First-principles data

PBEsol, from the optical spectrum run on Ba2NbO4 in #139, wavelength: 633, thickness: 10 finished: free-carrier plasma energy = 3.22 eV
r²SCAN+rVV10 run on Ba3Br5F in #38 finished: lowest Γ-point optical vibrational wavenumber = 40 1/cm, highest phonon frequency at Γ with the non-analytical term correction = 225 1/cm, average frequency of the IR-active modes = 60 1/cm